Calculated properties

With DFT (r2SCAN), we obtain for Zn3Al24O40 (Cm) a K of 202 GPa.
With DFT (r2SCAN), we obtain for CaAu7In2Si2 (C2/m) a ħω_p of 4.45 eV, an rms electron group velocity at EF of 6.70 ×10⁵ m/s, an interconnect figure of merit ρλ of 17.9 ×10⁻¹⁶ Ω m², a lowest plasma frequency ωp of 3.76 eV, a maximum plasma frequency of 5.22 eV and a ρλ along the most favorable axis of 13.9 ×10⁻¹⁶ Ω m².
Calculations on CuNi6S8 (R-3) with DFT (r2SCAN) yield a n(Cu 3d) per atom summed over filled states of 9.7, an occupied Cu 3d band center relative to the Fermi level of -2.28 eV, a n(Ni 3d) per atom summed over filled states of 8.6, an occupied Ni 3d band center relative to the Fermi level of -2.62 eV, a n(S 3p) per atom summed over filled states of 4.6 and an occupied S 3p band center relative to the Fermi level of -4.38 eV.
With DFT (r2SCAN), we obtain for Zr2AlSn (P21/m) a nearest-neighbour bond length d(Al–Sn) of 2.72 angstrom and a nearest-neighbour bond length d(Zr–Al) of 2.82 angstrom.
Calculations on BaCrO3 (C222_1) with r²SCAN+U yield a calculated bandgap of 0.45 eV.
Calculations on Pd9PtAu2 (P4/mmm) with DFT (r2SCAN) yield a fractional change in magnetic moment per fractional change in volume of 2.52 and a K of 183 GPa.
With DFT (r2SCAN), we obtain for Ti2SiN (P63/mmc) a modulus of rigidity of 122 GPa, an E-modulus of 303 GPa, a Poisson coefficient of 0.24, a D_calc of 4.68 g/cm3, a K of 192 GPa and a Ranganathan–Ostoja-Starzewski anisotropy index of 0.30.
With DFT (r2SCAN), we obtain for KNa3MoO5 (C2/m) a density-of-states mass of conduction electrons of 9.8 mₑ, an effective density of states in the conduction band at 300 K of 7.7e+20 per cm³, an energy difference between the first and second conduction bands of 0.01 eV, a hole effective mass of 8.0 mₑ, a density of states effective mass of holes of 9.6 mₑ and a NV (300 K) of 7.5e+20 per cm³.